DFT results

## Li3Ge4Cl11 (space group C2), gap: HSE06, wavelength: 589, thickness: 500
r²SCAN+D4 with independent particles and HSE06's gap, at 589 nm results
refractive index n at 589 nm (below the direct band gap): 2.11
birefringence at 589 nm (if below the direct band gap): 0.370

## IrBaN (space group P4/mmm)
r²SCAN+D3 results
density: 8.94 g/cc
energy above the lowest-energy combination of other phases: -147 meV per atom
electronic DOS g(EF): 0.29 per eV per atom

## LiNi3H4 (space group Pm-3m)
PBE results
density: 6.09 g/cc
energy above the lowest-energy combination of other phases: -19 meV per atom
cohesive energy: 3.27 eV atom⁻¹
electronic DOS g(EF): 0.41 per eV per atom

## Ti2GeO6 (space group C2/m)
r²SCAN results
theoretical energy gap: 2.6 eV

## alpha-FeSi2
r²SCAN, from the optical spectrum results
Drude plasma frequency: 2.76 eV

## WTiK2O6 (space group Fm-3m)
r²SCAN+rVV10 results
density: 5.69 g/cc
energy above the lowest-energy combination of other phases: 2 meV per atom
cohesive energy: 5.92 eV atom⁻¹

## NaAgTe (space group P4/nmm)
r²SCAN+rVV10 results
enthalpy of formation: -0.6 eV atom⁻¹

## BI3 (space group P63/m)
r²SCAN+rVV10 results
pressure coefficient of the mean refractive index: 140.28 10⁻³ per GPa
maximum stress-optic constant C: 45.58 per TPa
max. AOFM for longitudinal acoustic waves: 277.2 10⁻¹⁵ s³/kg
highest value of the Brillouin figure n⁷p²/(ρv): 1320.5 10⁻⁹ m² s/kg

## Ti3LuH8 (space group Pm-3m)
isotropic Eliashberg theory in PBEsol results
superconducting critical temperature Tc from the isotropic Eliashberg equations: 0.0 K

## La4O5Se (space group P-3m1)
r²SCAN results
net spin moment: 0.0 μB per atom

## In2SrO4 (space group Fd-3m)
r²SCAN results
maximum zone-center phonon frequency without the nonanalytic correction: 599 cm⁻¹
wavenumber of the most intense infrared absorption band: 338 cm⁻¹
fraction of the total IR intensity in the strongest line: 77 %
maximum IR mode intensity: 3139 km/mol per formula unit
summed intensity of all IR-active modes per unit volume: 38.40 km/mol per Å³

## RhTcZr2Sb2 (space group P-4m2)
r²SCAN results
density: 8.15 g/cc
cohesive energy: 5.38 eV atom⁻¹
electronic DOS g(EF): 1.214 per eV per atom